Calculated properties

formula & space group & theory & elastic constant (C11) [GPa] & elastic constant (C12) [GPa] & elastic constant (C13) [GPa] & elastic constant (C33) [GPa] & elastic constant (C44) [GPa] & elastic constant (C66) [GPa] \\
\hline
CoTa$_{4}$Zn & #124 & DFT (r2SCAN) & 315 & 162 & 137 & 372 & 109 & 96.3 \\